Simulation summary

Within RPBE//rev-vdW-DF2, Ru(cyclo[CCHCHCHCHCH]) adsorbed on Ru(10-11) (remark: the same calculation in rev-vdW-DF2 missed its lab check) is found to have a ΔE_f (vs. Ru(s), CH₄(g), H₂(g)) of 7.47 eV.
Within r2SCAN, an O atom (bonded to 2 Ga and 1 Zn; 3.01 Å from the defect) at an O vacancy holding two H (charge +2; as one H on metal and a hydroxyl; the missing O was bonded to 1 Ga and 3 Zn; nearest metals Ga at 1.8 Å, Zn at 2.1 Å, Zn at 2.3 Å, Zn at 2.8 Å and Zn at 3.3 Å) in a-In–Ga–Zn–O with cation ratio In:Ga:Zn = 1:3:6 (remark: such values missed their lab check; a learned potential made the glass; the structure isn't a minimum in HSE06) is found to have a ¹⁷O quadrupolar coupling constant C_Q of 5.59 MHz and an asymmetry η_Q of the quadrupole coupling tensor of 0.44.
Within r²SCAN+rVV10, one Br atom on free-standing monolayer h-BN with a single N vacancy (the relaxed defect's two sides differ, and one is called the upper, where it lands from above) (remark: within the noise) is found to have an ω_harm of the guest (2nd highest mode, fixed sheet) of 85 cm^-1 and a harmonic frequency of the adsorbate's 3rd highest mode (substrate held fixed) of 73 cm^-1.
Within optB88-vdW//rev-vdW-DF2, CH₃CH₂I* dissociation to CH₂CH₂I* + H* at the (111) surface of rhodium (remark: the same calculation in rev-vdW-DF2 missed its lab check; a reactant or product has no intact minimum; further bonds break past the saddle) is found to have an activation energy (E_a) relative to the adsorbed reactant state of 0.20 eV and an E_a,app (from the gas-phase reactant) of -1.12 eV.